Simulation summary

InGaZnO4 (amorphous, low density, 5.53 g/cm³), Ga atom (bonded to 5 O; 3.91 Å from the defect) at an O vacancy holding one H (charge -1; as H on metal; the missing O was bonded to 2 In and 1 Ga; nearest metals In at 1.4 Å, In at 2.1 Å, Ga at 2.7 Å, Ga at 3.2 Å and Zn at 3.2 Å) by HSE06 on r2SCAN geometries (remark: such values missed their lab check; a learned potential made the glass; it may ionize in a larger cell; metals trap two of the electrons, and in HSE06 such forms are almost never as stable as charge +1; the sign means little, as η is near 1) → quadrupole coupling C_Q of ⁷¹Ga 21.4 MHz